Task: estimate the r2SCAN meta-GGA result for PtRu4Y5 (space group P4/mmm).
Answer: ⟨V_Bader⟩(Y) 14.3 Å3, ⟨V_Bader⟩(Ru) 25.0 Å3 and ⟨V_Bader⟩(Pt) 26.4 Å3

Task: estimate the r2SCAN+rVV10 result for C14H28N2O6 (space group P-1).
Answer: shortest H–N bond length 1.06 Å, shortest C–H bond length 1.09 Å and shortest C–O bond length 1.26 Å

Q: What does HSE06 hybrid DFT give for MnYBa2S5 (space group Cmc2_1)?
A: The calculated direct gap Eg^dir is 0.98 eV.

Task: estimate the r2SCAN+rVV10 result for platinum triiodide (space group C2/c).
Answer: ⟨V_Bader⟩(Pt) 19.8 Å3 and ⟨V_Bader⟩(I) 37.6 Å3